Calculated properties

sinoite (disilicon dinitride oxide), under +1.5% shear between [001] and [100] by DFT (PBE) => strain energy per atom 0.504 meV/atom, tangential stress 0.887 GPa
K2NiF4-type Ca2SiO4 (space group I4/mmm), +1% biaxial strain in the (110) plane by vdW-DF-cx => strain energy per atom 2.604 meV/atom, ⟨σ_∥⟩ (tension positive) 3.806 GPa
manganese monoxide (space group R-3m), (0001)-plane biaxial strain: -2% by DFT (PBE) => strain energy per atom 7.354 meV/atom, ⟨σ_∥⟩ (tension positive) -5.357 GPa
lanthanum aluminum oxide (space group I4/mcm), +3% uniaxial deformation along [001] by PET-MAD-S 1.6 (machine-learned potential) => strain energy per atom 6.921 meV/atom, uniaxial stress σ (positive in tension) 6.654 GPa
ordered Si0.5Ge2.5N4 (space group Pm), (001)-plane biaxial strain: -1.2% by CHGNet 0.3.0 (machine-learned potential) => strain energy per atom 2.345 meV/atom, ⟨σ_∥⟩ (tension positive) -2.575 GPa
ordered GaP0.25As0.5Sb0.25 (space group R3m), (0001)-plane biaxial strain: +2% by DFT (PBEsol) => strain energy per atom 7.983 meV/atom, ⟨σ_∥⟩ (tension positive) 2.742 GPa
AlInGa2As4 (space group P-4m2), -2.25% uniaxial strain along [110] by MACE-MPA-0 (machine-learned potential) => strain energy per atom 1.673 meV/atom, uniaxial stress σ (positive in tension) -0.967 GPa
ordered Ge0.25Si0.75O2 (space group Pmmm), (001)-plane biaxial strain: +1.6% by rigid-ion Morse (force field) => strain energy per atom 8.949 meV/atom, ⟨σ_∥⟩ (tension positive) 10.10 GPa